Simulation summary

Task: estimate the HSE06 hybrid DFT result for the (110) surface plane of Y8C4Bi (#12) (3.5 Å film).
Answer: work function Φ 2.37 eV

Q: What does DFT (PBEsol) give for the (110) surface plane of Ir8Nb (#139) (5.8 Å film)?
A: The work function Φ is 5.23 eV.

Q: What does r2SCAN meta-GGA give for a (0001) film of Cu3Si (about 8 Å thick) (remark: doubtful: the k-mesh, or the interpolation on it, may be too coarse)?
A: The work function Φ is 4.80 eV.

Q: What does vdW-DF2 give for the (110) surface plane of MgCa4 (#114) (14.9 Å film)?
A: The work function Φ is 3.04 eV.

Q: What does r2SCAN meta-GGA give for the (110) surface plane of Mo3Ti (#225) (8.8 Å film)?
A: The work function Φ is 4.48 eV.

Q: What does DFT-LDA give for the (11-20) surface plane of Bi2AsS (#166) (4.0 Å film) (remark: doubtful)?
A: The work function Φ is 4.36 eV.

Task: estimate the DFT (PBEsol) result for the (10-10) surface plane of NaKRbSb (#164) (14.6 Å film).
Answer: work function Φ 2.44 eV

Task: estimate the HSE06 hybrid DFT result for a (001) film of TaNb11 (about 15 Å thick, with W for the outermost Nb).
Answer: work function Φ 4.01 eV

Task: estimate the DFT (PBEsol) result for the (010) surface of Y4Co4Ga (C2/m) (8.0 Å film).
Answer: work function Φ 3.30 eV

Task: estimate the HSE06 hybrid DFT result for a (100) film of MnPd2Ga (about 8 Å thick ({110} on the underlying tetragonal axes), with Cd for the outermost Ga).
Answer: work function Φ 4.06 eV

Task: estimate the v2-sregTM result for the (101) surface plane of Y2BaO2 (#139) (7.7 Å film).
Answer: work function Φ 2.65 eV

Q: What does HSE06 hybrid DFT give for the (001) surface plane of V2Nb2C3 (#12) (5.0 Å film)?
A: The work function Φ is 3.98 eV.

Q: What does HSE06 hybrid DFT give for the (11-20) surface plane of CrMoTa2N4 (#187) (7.1 Å film)?
A: The work function Φ is 4.03 eV.

Q: What does HSE06 hybrid DFT give for the (11-20) surface plane of Ni4MgP2 (#166) (9.4 Å film)?
A: The work function Φ is 4.74 eV.

Q: What does DFT (PBEsol) give for the (110) surface plane of WYC2 (#62) (5.8 Å film)?
A: The work function Φ is 3.79 eV.

Q: What does r2SCAN meta-GGA give for the (110) surface plane of Au2BaSi (#141) (5.6 Å film)?
A: The work function Φ is 3.71 eV.

Q: What does HSE12s give for the (010) surface plane of SnCuPt4 (#12) (9.4 Å film)?
A: The work function Φ is 5.25 eV.

Task: estimate the r2SCAN meta-GGA result for the (001) surface plane of Pt5Rh2 (#12) (18.2 Å film).
Answer: work function Φ 5.29 eV

Task: estimate the DFT (PBEsol) result for the (100) surface plane of Zr2HfN (#36) (4.8 Å film).
Answer: work function Φ 3.30 eV

Q: What does vdW-DF2 give for a (11-20) film of IrB (about 14 Å thick, with Ru for the outermost Ir)?
A: The work function Φ is 5.27 eV.

Q: What does PBEsol+SOC give for the (110) surface of NiAu2 (I4/mmm) (4.0 Å film)?
A: The work function Φ is 5.43 eV.

Q: What does PBEsol+SOC give for a (100) surface slab of La2MgP2 (about 12 Å thick (on the ordered crystal's own axes), with Sc for the outermost La)?
A: The work function Φ is 3.42 eV.

Task: estimate the HSE06 hybrid DFT result for the (110) surface of Ni3Cu7 (C2/m) (10.2 Å film).
Answer: work function Φ 4.43 eV

Task: estimate the r2SCAN+SOC result for the (10-10) surface of YSc2S3 (P-3m1) (12.9 Å film).
Answer: work function Φ 3.69 eV